Simulation summary

compound, case, method, electronic density of states near the Fermi level (within about 0.2 eV) [states/eV per atom]
NbS2, "sheet, two layers, turned 180°, S over a hollow", LDA, 0.817
tantalum disulfide, two-dimensional crystal, PBE+D3(BJ), 0.742
HfSeTe, "two-dimensional crystal, two layers, turned 180°, Te over Te", r2SCAN, 0.140